Calculated properties

r2SCAN gives ordered Hf0.5Zr0.5As0.5P0.5 (R3m, no. 160) a density of states within about 0.4 eV of the Fermi level of 0.192 states/eV per atom.

rVV10 gives Hf3VSe6Te2 (Pm, no. 6) a volume of 26.1 Å³/atom.

PBEsol gives Zr2N2Se(10-11) (P63/mmc, no. 194) (12.2 Å thick) an electron affinity of 4.47 eV.

r2SCAN predicts that Si-site Sn (Sn_{Si}) (site 2 of 2) in HfSiC2 (P63mc, no. 186) (1/12 substitution) has a lattice constant a of 3.321 Å, a lattice constant c of 22.25 Å, a mean distance from the doped site to its 4 nearest neighbours of 2.219 Å and a change in volume per atom of 1.669 %.

PET-MAD-S 1.6 (machine-learned potential) gives ScZrRuIn (P4mm) a volume of 19.9 Å³/atom.

r2SCAN gives a neutral Li interstitial (Li_{i}) in SrScAgSSe2 (Cmcm, no. 63) (36-site supercell) a calculated widest gap near the Fermi level of 1.460 eV and a calculated gap between filled and empty levels of 0.000 eV.

SCAN+rVV10 gives ordered Sc0.2In0.8N (I4/m, no. 87) a calculated band gap of 1.00 eV.

HISS+SOC predicts that RbHg2InTe4(010) (I222, no. 23) (8.8 Å thick) has a calculated smallest direct gap of 2.775 eV.

PBEsol predicts that YRh2Ga2(100) (P4/nmm, no. 129) (8.4 Å thick) has a density of states within about 0.2 eV of the Fermi level of 0.490 states/eV per atom.

r2SCAN gives Pt2AuTe3(0001) (P-3m1, no. 164) (10.2 Å thick) a surface energy of 0.24 J/m2.

r2SCAN predicts that AgCu2BiF8 (I-4) has a largest spin moment on one atom of 0.756 μB.

PBEsol predicts that a neutral C interstitial (C_{i}) in Ba3Ta2O7 (I4/mmm, no. 139) (24 atoms per supercell, pure elements as reference) has a defect formation energy of 2.43 eV.

r2SCAN+SOC predicts that MoPd2Au2(10-10) (P-3m1, no. 164) (7.2 Å thick) has a work function of 4.92 eV.

HSE06 predicts that CaLaPTe(11-20) (R3m, no. 160) (6.5 Å thick) has an ionization energy of 4.00 eV.

PBEsol gives Au2CuZn4 (R-3m, no. 166) a volume of 15.5 Å³/atom.

vdW-DF-C09 gives a neutral vacancy on the Pd sublattice (V_{Pd}) in Pd3TlH (Pm-3m, no. 221) (40-site supercell) a density of states within about 0.4 eV of the Fermi level of 0.138 states/eV per atom.

LDA predicts that Ti-site Ag (Ag_{Ti}) in C15 TiCr2 (x_Ag = 25%) has a density of states within about 0.4 eV of the Fermi level of 1.064 states/eV per atom.

r2SCAN predicts that Br substituting for S (next to 2 Sn and 1 Zr) in ZrSn3S4Se4 (C2/m) (1 in 8) has a substitution energy of -0.50 eV.

DSH predicts that a neutral As vacancy in ThCdNAs (R-3m) (32-atom cell) has a calculated gap between filled and empty levels of 0.000 eV.

HSE06 gives ordered Cd0.75Hg0.25Se0.5S0.5 (Amm2, no. 38) a calculated band gap of 1.20 eV.

PBEsol predicts that the (101) surface of delta′-Ti2N (I41/amd) (7.4 Å film) has a density of states within about 0.2 eV of the Fermi level of 0.956 states/eV per atom.

LDA gives In2GaAl3P6 (P3m1, no. 156) a calculated widest gap near the Fermi level of 0.920 eV and a calculated gap between filled and empty levels of 0.920 eV.

HISS gives Y6GaAs2(10-10) (P-62m, no. 189) (20.3 Å thick) a work function of 2.86 eV.

r2SCAN gives a (100) film of HfTi2Al2 (about 7 Å thick (on the ordered crystal's own axes), with Ga for the outermost Al) a work function of 3.98 eV.

HSE06 gives Li-site Na (Na_{Li}) in Cs2LiTlCl6 (Fm-3m, no. 225) (1/4 substitution) (remark: doubtful: it includes the strain energy of another functional's geometry) a substitution energy of -0.04 eV.

r2SCAN gives a neutral Te vacancy (next to 2 Sn, 1 Te and 1 Ti) in TiSn3S4Te4 (C2/m) (36-atom cell) a density of states within about 0.4 eV of the Fermi level of 0.296 states/eV per atom.

HSE06 gives Rh-site Cu (Cu_{Rh}) in Rh2Pd13 (P-1, no. 2) (1/4 substitution) a density of states within about 0.4 eV of the Fermi level of 0.617 states/eV per atom and a spin polarisation near the Fermi level of -68.80 %.

HSEsol predicts that a (110) film of MgNbCo2 (about 11 Å thick, with Ag for the outermost Mg) has a work function of 4.76 eV.

optB88-vdW predicts that Ta2Mo2CN(11-20) (P-3m1, no. 164) (9.3 Å thick) (remark: doubtful: it includes the strain energy of another functional's geometry) has a surface energy of 2.92 J/m2.

HSE12s predicts that Hf2Mo2C3(001) (C2/m, no. 12) (15.6 Å thick) has a calculated band gap of 0.00 eV.

PBEsol gives Mo3Si4 (I4/mmm, no. 139) a volume of 13.6 Å³/atom.

r2SCAN+D3(BJ) gives stannite Cu2CdSiTe4 a calculated widest gap near the Fermi level of 0.737 eV and a calculated gap between filled and empty levels of 0.737 eV.